DFT-PBEsol gives CaInCl3 (Cmcm, orthorhombic) (on the lattice of CaInBr3) an orientationally averaged electronic relative permittivity εr,∞ of 3.382 and a long-wavelength index of refraction (isotropic average) of 1.839.
DFT-r2SCAN predicts that Y2InCu3O6 (C2/m, monoclinic) (at 12 GPa) has a static dielectric constant κ of 9.3.